Calculated properties

## Pb$_4$SnS$_4$Te (space group R3m, No. 160), (11$\bar{2}$0) face, thickness t = 8.5 Å
DFT-LDA results
ionization potential: 4.58 eV

## C40 VSi2 (space group P6222)
HISS results
computed band gap: 0.00 eV
lab value: band gap 0 eV (a metal, no gap)

## La$_3$Bi$_2$Se (space group P$\bar{3}$m1, No. 164), (10$\bar{1}$0) face, thickness t = 3.9 Å
r2SCAN meta-GGA results
density of states within about 0.2 eV of the Fermi level: 0.770 states/eV per atom

## Al2BNAsP (space group Cm)
PET-OMAD-S (machine-learned potential) results
volume: 14.5 Å³ per atom

## Zr$_3$CoNi$_2$Al$_3$ (space group P$\bar{6}$2m, No. 189), (10$\bar{1}$0) face, thickness t = 17.6 Å
HSE12 results
work function: 3.71 eV

## TiTa2NbMo4 (space group R-3m)
MACE-MPA-0 (machine-learned potential) results
bulk modulus: 224 GPa

## VWRu (space group P4/nmm, No. 129), (1 0 0) face, thickness t = 4.5 Å
r2SCAN meta-GGA results
remark: doubtful
net moment: 0.25 μB per atom

## Y$_3$Ag$_2$Si$_4$ (space group C2/m, No. 12), (0 1 0) face, thickness t = 8.4 Å
DFT (PBEsol) results
work function: 3.78 eV

## La5CSe4 (space group I4), neutral H interstitial, 40-atom cell
r2SCAN+SOC results
density of states within about 0.4 eV of the Fermi level: 0.462 states/eV per atom

## Ba2HfS2Se2 (space group I4/mmm), (100) surface, 12.3 Å film
HSE06 hybrid DFT results
surface energy: 0.52 J/m²

## NiAgCu2 (space group P4/mmm), neutral Cu vacancy, 32-atom cell
HSE06 hybrid DFT results
density of states within about 0.4 eV of the Fermi level: 0.320 states/eV per atom

## NaCaYF$_6$ (space group P3, No. 143), neutral fluorine vacancy (next to 2 Ca, 8 F, 1 Na and 1 Y), supercell size: 27 atoms
DFT (PBEsol) results
net spin moment of the cell: 1 μB
largest spin moment on one atom: 0.075 μB